Simulation summary

We ran PBE0@PBE on trigonal magnesium cadmium zinc oxide (MgCdZn$_2$O$_4$) (space group P3m1) and found that its theoretical E$_g$ is 2.04 eV.
When trigonal Ge$_3$Sn (space group P$\bar{3}$m1) ((0001) plane strained biaxially by +0.8%) is calculated with GFN1-xTB (tight binding), the strain-induced change in total energy is 0.958 meV/atom and the average in-plane stress (tensile positive) is 0.760 GPa.
We ran LDA on Zn2Ge2Se3Te3 (space group Cm) (on the lattice of Zn2Si2Se3Te3) and found that its theoretical E$_g$ is 0.00 eV.
When orthorhombic intermetallic FeCoMnNi (space group Pmmm) (lattice fixed to that of FeCoPtNi) is calculated with PBEsol (remark: doubtful), the DOS near E$_F$ (about ±0.2 eV) is 1.478 states/eV per atom and the spin polarization near the Fermi level is -29.62 %.
When rhombohedral Na$_2$V$_2$O$_3$S$_3$ (space group R3) (lattice fixed to that of Na$_2$Ta$_2$O$_3$S$_3$) is calculated with PBE (remark: doubtful), the magnetization M is 0.24 μB per atom.
We ran PBEsol on a 2D sheet of Pt$_2$SSe$_3$ (+1.2% equibiaxial in-plane strain) (remark: doubtful) and found that its ionization potential is 5.93 eV.
We ran revPBE on orthorhombic KCO$_2$ (space group Pbam) ([010], [001] shear strain component = +1.5%) and found that its strain-induced change in total energy is 0.019 meV/atom and its tangential stress is 0.030 GPa.
We ran PET-OMat-S (machine-learned potential) on rhombohedral yttrium scandium aluminum nitride (Y$_2$Sc$_2$Al$_3$N$_7$) (space group R$\bar{3}$m) ((0001) plane strained biaxially by +3.6%) and found that its volume is 11.7 Å³/atom.
We ran PBEsol on trigonal cadmium zinc sulfide (CdZnS$_2$) (space group P3m1) (remark: without LO-TO splitting) and found that its highest phonon wavenumber at q = 0 (without LO–TO splitting) is 325 cm^-1.
When Gd2O3 (space group P6/mmm) is calculated with LDA, the maximum local spin moment is 6.904 μ_B.
When rhombohedral EuB$_2$ZrO$_6$ (space group R$\bar{3}$c) is calculated with PBE+U, the formation enthalpy is -3.35 eV atom⁻¹.
We ran PBEsol on tetragonal yttrium scandium indium nitride (YSc$_2$InN$_4$) (space group P4mm) and found that its average electron effective mass is 0.24 m0.
When orthorhombic Al$_3$B$_5$N$_8$ (space group Amm2) (at a pressure of 2 GPa) is calculated with PBEsol+D3(BJ), the volume is 9.8 Å³/atom.
We ran PBE on monoclinic zirconium nickel silicide (Zr$_3$NiSi$_4$) (space group Pm) (remark: doubtful: it includes the strain energy of another functional's geometry) and found that its formation enthalpy is -0.63 eV atom⁻¹.
We ran PBEsol on trigonal GeSi$_2$C$_2$Sn (space group P3m1) and found that its a is 3.492 Å, its c lattice constant is 17.61 Å, its ρ is 4.849 g cm⁻³ and its mean nearest-neighbour (NN) spacing is 2.074 Å.
When cubic Mn3Ga (space group Fm-3m) is calculated with SevenNet-l3i5 (machine-learned potential) (remark: not the ground state), the volume is 12.0 Å³/atom.
We ran HSE06@PBE on RbKPtI6 (space group F-43m) (+1.5% uniaxial strain along [111], other dimensions held) and found that its theoretical E$_g$ is 0.99 eV.
When Cd4Te3Se (space group P-43m) is calculated with PW91, the theoretical direct gap E$_g$,dir is 0.655 eV.
When trigonal scandium indium aluminum nitride (ScInAl$_2$N$_4$) (space group P3m1) is calculated with PET-MAD-S 1.6 (machine-learned potential) (remark: without LO-TO splitting), the highest phonon wavenumber at q = 0 (without LO–TO splitting) is 824 cm^-1.
We ran GFN1-xTB (tight binding) on zinc-blende InP (space group F-43m) (+1% biaxial strain in the (001) plane, other dimensions held) and found that its strain-induced change in total energy is 2.386 meV/atom and its average in-plane stress (tensile positive) is 1.395 GPa.
When Mg2Si (space group Fm-3m) is calculated with r²SCAN, the VRH shear modulus G is 51.76 GPa, the polycrystalline Young's modulus (Hill) is 120.2 GPa, the single-crystal elastic constant C11 is 129.5 GPa, the single-crystal elastic constant C12 is 23.86 GPa and the single-crystal elastic constant C44 is 51.05 GPa. Measurements on Mg2Si (Fm-3m) find a shear modulus of 47.6 GPa (Voigt average from measured stiffnesses), a Young's modulus of 120 GPa (antifluorite), a C11 of 121 GPa (300 K), a C12 of 22 GPa (single crystal, 298 K, adiabatic) and a C44 of 46.4 GPa.
We ran rVV10 on orthorhombic SnGeS$_2$ (space group Pmn2$_1$) (at a pressure of 8 GPa) and found that its theoretical direct gap E$_g$,dir is 0.904 eV.
When cubic lead zirconium niobium oxide (Pb$_2$ZrNbO$_6$) (space group Fm$\bar{3}$m) ((001) plane strained biaxially by +0.8%) is calculated with PET-MAD-S 1.6 (machine-learned potential), the strain-induced change in total energy is 2.026 meV/atom and the average in-plane stress (tensile positive) is 2.871 GPa.
When tetragonal hafnium molybdenum nitride (Hf$_2$Mo$_3$N$_5$) (space group I4/mmm) is calculated with PBEsol, the ρ is 11.25 g cm⁻³, the mean nearest-neighbour (NN) spacing is 2.133 Å, the a is 3.086 Å, the c lattice constant is 22.15 Å and the ⟨d$_{NN}$⟩ (Mo site, 6-fold coordination) is 2.209 Å.
When tetragonal intermetallic NiPd (space group P4mm) is calculated with RPBE (remark: doubtful: it includes the strain energy of another functional's geometry), the relative energy vs. the P4/mmm ordering with 22% heteroatomic pairs is -3.345 meV/atom.
When trigonal Ga$_2$SiTe (space group P3m1) ((0001) plane strained biaxially by +2%) is calculated with LDA (remark: without LO-TO splitting), the highest phonon wavenumber at q = 0 (without LO–TO splitting) is 358 cm^-1.
We ran PBEsol on rhombohedral lanthanum scandium aluminum oxide (La$_2$ScAlO$_6$) (space group R$\bar{3}$) ((0001) plane strained biaxially by +1%) and found that its volume is 12.1 Å³/atom.
We ran PBE on pyrochlore Bi$_2$Sn$_2$O$_7$ (space group Fd$\bar{3}$m) (+1% axial strain in the [001] direction) and found that its volume is 14.2 Å³/atom.
We ran PET-MAD-S 1.6 (machine-learned potential) on Al4Zr2C5 (space group R-3m) (+0.75% biaxial strain in the (0001) plane) and found that its strain-induced change in total energy is 1.877 meV/atom and its average in-plane stress (tensile positive) is 3.281 GPa.
We ran PBEsol on wurtzite ZnSe (space group P6$_3$mc) (+1.6% axial strain in the [0001] direction) and found that its theoretical direct gap E$_g$,dir is 0.988 eV. As measured, unstrained ZnSe (wurtzite, P63mc) has a band gap of 2.8 eV (300 K, direct).
We ran r²SCAN on tetragonal barium lead tin oxide (BaPbSn$_2$O$_6$) (space group P4/mmm) (-1.6% axial strain in the [110] direction) and found that its a is 4.086 Å, its c lattice constant is 8.243 Å, its ρ is 8.182 g cm⁻³, its mean nearest-neighbour (NN) spacing is 2.209 Å, its shortest O–neighbor distance in the first coordination shell is 2.041 Å and its largest O–ligand distance in the first coordination shell is 2.081 Å.
When hexagonal potassium phosphide (K$_3$P) (space group P6$_3$/mmc) is calculated with PET-OMAD-S+D3(BJ) (machine-learned potential), the formation enthalpy is -0.29 eV atom⁻¹.